HfTiNi2GaBi (space group Fdd2) | LDA (remark: doubtful: it includes the strain energy of another functional's geometry) | energy of mixing ΔE_mix (reference states: Hf2Ni2GaBi and Ti2Ni2GaBi, both in space group I-42d): 9.719 meV atom⁻¹